According to HSE06+D3, ZrS3 in P21/m has a volume of 21 Å³/atom. At the r²SCAN0 level, a P-for-As substitution (site 6 of 6) in In6AlAs6Sb in R3m, No. 160 (5.56% P) shows a computed widest gap near the Fermi level of 0.931 eV and a computed gap between filled and empty levels of 0.931 eV. At the MACE-MPA-0 (machine-learned potential) level, Sc4FeGa3 in P4/mmm, No. 123 shows a lowest optical phonon at the zone centre (negative if imaginary) of 67.71 cm⁻¹. According to HSE06, MgAuInTe3 in P1, No. 1 has a volume of 33 Å³/atom. According to PBEsol, Cd4FeOTe2Se2 in C2, No. 5 has a volume of 26 Å³/atom. According to PBEsol, the (001) surface plane of ZrTi2V2N5 in I4/mmm, No. 139 (10.6 Å film) has a surface energy of 1.3 J/m2. At the r2SCAN level, the (100) surface plane of Ta10W in C2/m, No. 12 (5.8 Å film) shows a computed band gap of 0.0 eV. According to HSE06, BaRa3Te4 in Pm-3m has a computed band gap of 2.5 eV. At the MS-B86bl level, a neutral Ge vacancy (site 2 of 2) in BaLaRu2Ge2 in P4mm (24-atom cell, from the pure elements) (remark: doubtful: it includes the strain energy of another functional's geometry) shows a defect formation energy of 3.7 eV. According to TM, the (001) surface plane of Ga4SiO8 in C2/m, No. 12 (15.1 Å film) has an electron affinity of 5.3 eV. At the r²SCAN+D4 level, Ag3AsO3 in R3c, No. 161 shows an energy of formation of -0.7 eV/atom. At the LDA level, a Cu-for-Nb substitution in rock-salt niobium(IV) carbide in Fm-3m, No. 225 (1 in 16) (remark: doubtful: it includes the strain energy of another functional's geometry) shows a substitution energy of 5.1 eV. At the r2SCAN level, the (100) surface plane of NbFeGe in Pnma, No. 62 (12.5 Å film) shows a mean distance to the nearest neighbour of 2.406 Å, a distance between the film's outermost nuclei of 12.64 Å and a shortest distance between two atoms of 2.275 Å. According to r2SCAN, Ba2ThS6 in P42/nmc, No. 137 has an energy of formation of -2.0 eV/atom. According to HSE06, the (11-20) surface of KPrO2 in R-3m (3.6 Å film) (remark: doubtful) has a computed band gap of 1.6 eV. According to PBEsol, the (110) surface of Mg2Au3Bi in P4/mmm (9.4 Å film) has a work function of 4.1 eV.